Simulation summary

TiSi [Pnma], interstitial He atom (He$_{i}$), under 1 bar of He, if no compound forms by r2SCAN+rVV10 on rescaled r2SCAN geometries (remark: not checked against measurements) -> log10 of the equilibrium concentration of dissolved He in atoms per host atom at 100 °C -59.1, log10 of the equilibrium concentration of dissolved He in atoms per host atom at 400 °C -35.5, log10 of the equilibrium concentration of dissolved He in atoms per host atom at 800 °C -24.5
AlNi [Pm$\bar{3}$m], interstitial He atom (He$_{i}$), under 1 bar of He, if no compound forms by RPBE on rescaled r2SCAN geometries (remark: not checked against measurements) -> log10 of the equilibrium concentration of dissolved He in atoms per host atom at 100 °C -70.9, log10 of the equilibrium concentration of dissolved He in atoms per host atom at 400 °C -41.7, log10 of the equilibrium concentration of dissolved He in atoms per host atom at 800 °C -28.2